Simulation summary

Calculations on Cu₄NiRh₂ (I4/mmm, No. 139) (on the lattice of Rh2NiZn4) with r2SCAN+rVV10 yield a theoretical electronic band gap of 0.00 eV.
Calculations on antiperovskite MgCo₃C (Pm-3m, No. 221) with DFT-r2SCAN (remark: doubtful: the cells may be in different spin or electronic states, so their differences needn't come from the stated change) yield an average DOS within approximately ±0.4 eV of the Fermi level of 0.674 states/eV per atom.
Calculations on AlNi₆Hf (P4/mmm, No. 123) with DFT-PBEsol yield an elastic stiffness constant C33 of 270.8 GPa, an elastic stiffness constant C44 of 134.3 GPa, a Poisson's ratio (Hill) of 0.301, a longitudinal acoustic velocity (polycrystalline average) of 5.744 km/s, a speed of sound (shear waves, polycrystal) of 3.067 km/s and a Debye temperature from elastic constants of 449.8 K.
Calculations on K2HfTeO6 (Fm-3m) (-1.2% uniaxial strain along [001]) with DFT-r2SCAN yield a V/N of 12.7 Å³/atom.
With DFT-PBEsol, we obtain for AlCu₂Mo₃ (P4/mmm, No. 123) a bulk modulus B_0 of 212 GPa.
With PET-MAD-S 1.6 (machine-learned potential), we obtain for CaGe2Zn2 (I4/mmm) a ΔE_f of -0.38 eV/atom.
Calculations on GaAgSc (Cmcm, No. 63) with DFT-HSE06 yield an average DOS within approximately ±0.4 eV of the Fermi level of 0.488 states/eV per atom.
With DFT-r2SCAN, we obtain for GaAl₂Ag₃Se₆ (P31m, No. 157) a theoretical electronic band gap of 0.99 eV.
With DFT-PBEsol, we obtain for Cu₂HgSrAs₂ (P-3m1, No. 164) a V/N of 19.3 Å³/atom.
Calculations on ZnPd₂V (Fmmm, No. 69) with MACE-MPA-0 (machine-learned potential) yield a bulk modulus B_0 of 139 GPa.
With r2SCAN+SOC, we obtain for Nb₃Sc₄Se (Cmmm, No. 65) a V/N of 21.1 Å³/atom.
Calculations on Ni₂PdTaGe₂ (P4mm, No. 99) with SevenNet-0 (machine-learned potential) yield a lowest zone-center optical phonon frequency (negative if imaginary) of 47.07 cm-1.
With DFT-PBEsol, we obtain for Ca2ScWS3O3 (P1) a bulk modulus B_0 of 73 GPa.
Calculations on MgTe (Fm-3m) with DFT (LDA) yield a theoretical electronic band gap of 0.33 eV. In experiments on MgTe (phase not stated), the band gap is 3.6 eV.
Calculations on AuSiAs (R3m, No. 160) (-1.5% uniaxial strain along [11-20]) with optB88-vdW yield an energy difference ΔE with respect to the unstrained lattice of 1.562 meV/atom and a tension-positive uniaxial stress of -1.452 GPa.
Calculations on CaSrGe₂Se₄ (P2/m, No. 10) (-2.4% biaxial strain in the (001) plane) with optB88-vdW yield a theoretical minimum direct band gap of 1.492 eV.